Crystal; Symmetry; Case; Functional; Remark; Result
orthorhombic Ni2Si; Pnma; fluorine trapped by the silicon vacancy, Si vacancy creation plus F insertion beside 10 Ni, chemical potentials set by F2 gas and pure silicon; r²SCAN+rVV10 on rescaled r²SCAN geometries; not checked against measurements; "solution energy without ZPE correction 1.05 eV; zero-point-corrected dissolution energy (zero-point term from r²SCAN) 1.05 eV"
Σ3 (112)[1-10] symmetric tilt grain boundary (coherent twin) in bcc V; -; -; r²SCAN + Landauer transport; "this method missed its lab check; may be that of a magnetically ordered state, which other functionals don't give; may not be converged; its magnetic state is unsure"; "area-normalized resistance 1.95 fΩ m²; mean electron reflectivity 80.5 %; area-normalised Landauer conductance, G/A 0.4129 ×10¹⁵ S/m²"
gaseous SiMe2(OEt)2⁺; -; doublet, cation of: diethoxydimethylsilane; ωB97X-D3(BJ); -; "distance from the Si centre to the nearest ligand C atom 1.841 Å; longest centre–ligand distance r_max(Si–C) 2.150 Å; center–ligand internuclear distance R(Si–O) 1.593 Å; θ_C-Si-C 100 degrees; C-Si-O bond angle (min.) 100 degrees; maximum C–Si–O valence angle 120 degrees"
isolated system of one neutral copper atom and one neutral gallium atom; -; Φ = V/V_C, with V_C the bare-nucleus Coulomb repulsion, lowest electronic state found; scalar-relativistic r²SCAN; not checked against measurements; screening function Φ(R = 2 Å) -0.000296
Pd grain-boundary diffusion in fcc Au along the Σ5 (310)[001] symmetric tilt boundary; -; -; DFT-PBEsol; the same calculation in r2SCAN missed its lab check; "vacancy-mediated migration barrier of substitutional Pd on Au sites along [001], as an Pd–vacancy pair 0.98 eV; vacancy-mediated migration barrier of substitutional Pd on Au sites along [1-30], as an Pd–vacancy pair 1.09 eV"
orthorhombic HfSi; Pnma; 0.2 at% Hf above stoichiometry; RPBE + dilute-defect thermodynamics; the same calculation in r2SCAN missed its lab check on diffusion in compounds; "effective activation energy for diffusion via Hf vacancies along the b axis at 300 °C (formation + migration) 7.13 eV; effective activation energy for diffusion via Si vacancies along the b axis at 300 °C (formation + migration) 0.88 eV; effective activation energy for diffusion along b via the Hf antisite-vacancy pair at 300 °C (formation + migration) 1.54 eV; effective E_a of diffusion by the divacancy mechanism at 300 °C, b direction, sum of formation and migration energies 5.14 eV; Q_eff for Si interstitial-mediated diffusion, ∥ b, 300 °C (E_f + E_m) 7.93 eV"
hydrogen loss from adsorbed CH3NCH2 (CH3NCH2* → CH3NCH* + H*) on the Mo/Si-terminated (110) slab of tetragonal MoSi2; -; -; harmonic transition-state theory on optB88-vdW//rev-vdW-DF2; the same calculation in rev-vdW-DF2 missed its lab check on barriers; "log10 of the forward rate constant in s⁻¹ at 200 °C 8.1; log10 of the forward rate constant in s⁻¹ at 300 °C 9.0; log10 of the forward rate constant in s⁻¹ at 400 °C 9.7; lg(k_rev/s⁻¹) at 300 °C, site-normalised, unit coverages 6.9; log₁₀ of the surface reaction probability per collision from the gas phase at 300 °C 0.0"
monoclinic HfO2; P21/c; W on Hf's site, net spin 2 μB at charge 0 and 3 μB at charge -1; DFT-r2SCAN; such values missed their lab check; "relaxation energy in charge state 0, from the equilibrium geometry of charge state -1 1.31 eV; Huang–Rhys factor in charge state 0, starting from the geometry of charge state -1 36; effective vibrational energy ħΩ of the charge 0 state along the 0/-1 configuration coordinate 31 meV; effective vibrational energy ħΩ of the charge -1 state along the 0/-1 configuration coordinate 24 meV"